{"formula": "A15 trimolybdenum silicide", "sg": "Pm-3n", "case": "neutral molybdenum vacancy, supercell of 32 atoms", "xc": "GGA-PBE", "mean radial displacement of the defect's first coordination shell (positive outward) [angstrom]": -0.041, "largest host-atom relaxation distance [angstrom]": 0.145}
{"formula": "barium tantalum titanium oxide (Ba3TaTi2O9)", "sg": "P2/m", "case": "bismuth-on-titanium substitution, 1 in every 4 substituted", "xc": "GGA-PBEsol", "unit cell dimension a [angstrom]": 5.825, "lattice parameter b [angstrom]": 4.070, "lattice parameter c [angstrom]": 9.239, "average bond length at the dopant site (6 nearest neighbors) [angstrom]": 2.267, "ΔV/V (per-atom volumes) [%]": 7.136}
{"formula": "Nb3Br8", "sg": "R-3m", "case": "sheet, 2 layers", "xc": "HSE", "electron affinity [eV]": 4.29}
{"formula": "Hg2PBr(11-20) slab", "sg": "R3m", "case": "film thickness 4.3 Å", "xc": "GGA-PBE", "specific surface energy [J m-2]": 0.01}
{"formula": "cobalt metal(001) slab", "sg": "Fd-3m", "case": "film thickness 6.0 Å", "xc": "GGA-PBE", "nearest-neighbor distance averaged over all atoms [angstrom]": 2.312, "vertical distance between the film's topmost and bottommost nuclei [angstrom]": 4.839, "minimum interatomic distance [angstrom]": 2.187}
{"formula": "Fe8Co4NiPd3 intermetallic", "sg": "Pmm2", "xc": "EAM (force field)", "Debye temperature from elastic constants [K]": 321.0}
{"formula": "Hf4C3N", "sg": "Pm-3m", "case": "neutral hafnium vacancy (next to 4 C and 2 N), 32-atom cell, chemical potentials of the pure elements", "xc": "SevenNet-l3i5 (machine-learned potential)", "formation energy [eV]": 6.98}
{"formula": "TlGaSeTe", "sg": "P63mc", "case": "sheet, 1 layer", "xc": "PBE+D3(BJ)", "cleaving energy [J m-2]": 0.33}
{"formula": "ordered In0.8Al0.2P0.6As0.4", "sg": "Cm", "case": "neutral phosphorus vacancy (next to 1 Al and 3 In), supercell of 30 atoms", "xc": "GGA-PBEsol", "remark": "doubtful", "total spin magnetic moment of the cell [μ_B]": 0.098, "largest local magnetic moment (spin contribution) [μ_B]": 0.008}
{"formula": "sodium copper sulfide (Na2Cu4S3)", "sg": "C2/m", "case": "arsenic-on-sulfur substitution (site 1 of 3), As doping level: 8.33%", "xc": "GGA-PBEsol", "calculated energy gap between occupied and unoccupied states [eV]": 0.000}
{"formula": "ordered InAs0.5Sb0.5(100) slab", "sg": "Pmn2_1", "case": "film thickness 9.1 Å", "xc": "PBE+D4", "remark": "doubtful: it includes the strain energy of another functional's geometry", "specific surface energy [J m-2]": 0.55}
{"formula": "Cd2PI", "sg": "R3m", "case": "(11-20) surface, 6.5 Å film", "xc": "PBE+D3", "specific surface energy [J m-2]": 0.42}